DFT results

In0.875Al0.125As/AlAs0.375Sb0.625 on AlAs0.375Sb0.625(001) was studied in HSE06+SOC, where its electron barrier from the first layer into the second equals 0.974 eV, its hole barrier from the first layer into the second equals -0.067 eV, its calculated first layer's gap equals 0.582 eV and its calculated second layer's gap equals 1.489 eV.
AgMg(110) on TiAl-ended Ti3AlN(001) (antiperovskite structure) was studied in r²SCAN+rVV10, where its work of separation equals 2.19 J/m², its work of adhesion (at most twice the metal's surface energy) equals 2.18 J/m², its contact angle equals 0 degrees and its spacing equals 2.39 Å.
Within r²SCAN+rVV10 with HSE06 band edges, Pna2_1 MgGeN2 (010)/P-31m SrSb2O6 (10-12) is found to have a valence offset (film less substrate) of 2.48 eV and a conduction offset (film less substrate) of 1.80 eV.
Within a dielectric-dependent hybrid+SOC, PbGeO3/AgSbO3 on PbGeO3(001) (remark: this method failed a lab check: barrier for electrons) is found to have an electron barrier from the first layer into the second of 0.102 eV.
P-3m1 PtSe2 (0001) on Pm-3m ZrIr3 (111) was studied in r²SCAN+rVV10, where its work of separation equals 1.85 J/m², its shortest distance across equals 2.43 Å and its contact potential equals 0.14 eV.
the YC2/c-BN (110) metal-semiconductor junction was studied in r²SCAN, where its interface energy equals 2.41 J/m².
Im-3m Li(110) on Fm-3m Cs2ZrCl6(110) was studied in r²SCAN+rVV10, where its shortest distance across equals 2.31 Å and its interface dipole equals -0.29 eV.
Fd-3m Ge (100) on Pa-3 SrN2O6 (100) was studied in r²SCAN+rVV10, where its work of separation equals 0.52 J/m², its shortest distance across equals 2.19 Å and its interface dipole equals 0.01 eV.
Within r²SCAN, nickel substitution for cobalt at the seven-fold CoSi2(001)/Si(001) interface (at a coverage of 0.84 × 10¹⁴ atoms cm⁻²) (remark: the contact is strongly strained; an idealized interface; this method failed its lab check) is found to have a segregation energy (from the interior of CoSi2) of -0.10 eV.
Within HSE06+SOC, the Al0.625In0.375P/In0.5Ga0.5As0.875P0.125 heterojunction grown on GaAs(110) is found to have an electron barrier from the first layer into the second of -0.342 eV, a hole barrier from the first layer into the second of -0.933 eV, a calculated first layer's gap of 2.192 eV and a calculated second layer's gap of 0.917 eV.
ML WS2 in contact with Ni (100) was studied in r²SCAN+rVV10 with HSE06 band edges (remark: this method failed a lab check: a barrier's change between two contacts, against spectra), where its electron barrier equals 0.848 eV and its hole barrier equals 1.219 eV.
the interface between CuZn (110) and MgO (001) (rock salt type) was studied in r²SCAN+rVV10 with HSE06 band edges, where its electron barrier equals 3.87 eV.
Within r²SCAN+rVV10, ML WSe2 in contact with TiSe2 is found to have a unrelaxed work of separation of 0.285 J/m², a spacing of 3.457 Å, a work function of the contact of 5.517 eV and a change of vacuum level on adding the sheet of -0.245 eV.
Within r²SCAN, HfSi2(010)/Si(001) contact with Sb dopant atoms on interfacial Si sites (at a coverage of 1.69 × 10¹⁴ atoms cm⁻²) (remark: an idealized interface; this method failed its lab check) is found to have a shift of the electron barrier (doped less clean) of -0.05 eV.
Within HSE06+SOC, the Mg0.9375Hg0.0625S/Ge0.90625Si0.09375 heterojunction grown on Ge(110) is found to have a hole barrier from the first layer into the second of -2.918 eV, a calculated first layer's gap of 3.793 eV and a calculated second layer's gap of 0.749 eV.
Within r²SCAN with hybrid band edges, the amorphous Ta0.8La0.2O2.3/GaN heterojunction (remark: a learned potential made the glass; this method failed a lab check: barrier for electrons) is found to have an electron barrier of 1.546 eV.